Simulation summary

formula & space group & system & method & remark & A$_{iso}$(¹⁷⁷Hf) [MHz] & dipolar ¹⁷⁷Hf hyperfine coupling constant T (A∥ = a$_{iso}$ + 2T) [MHz] \\
\hline
monoclinic HfO2 & P21/c & C on O's site next to Nb on Hf's site, charge 0, spin 1/2, on the O site with 4 Hf at a mean 2.20 Å, about C1 symmetry, nucleus: Hf with 6 O at 2.03 to 2.28 Å and 1 C at 2.26 Å, 2.26 Å from the atom with the most spin & r2SCAN on HSE06 geometries & hardly checked against measurements for such a metal; this charge is never the stable one; the isotropic part lacks core polarization & 25.0 & 4.33 \\
ordered Hf$_{0.5}$Zr$_{0.5}$O$_2$ & Pc & complex of lanthanum at the zirconium position and tungsten at the hafnium position, polar orthorhombic phase, Hf and Zr in alternate (001) planes, charge -2, spin 3/2, about C1 symmetry, nucleus: Hf with 7 O at 2.04 to 2.25 Å, 3.41 Å from the atom with the most spin & DD-PBE0 on HSE06 geometries & hardly checked against measurements for such a metal; the isotropic part lacks core polarization & 4.04 & 0.17 \\